When a slab model of the monoclinic HfO2 (-111) surface (P21/c, free-standing, 6 cation layers) (bare, doped with 1 Si for Hf per 44 Å² cell, dopants in the second cation layer) is calculated with r2SCAN+rVV10 (remark: this method missed its lab check), the energy of segregation from the middle of the slab (negative if exothermic) is -0.103 eV per Si.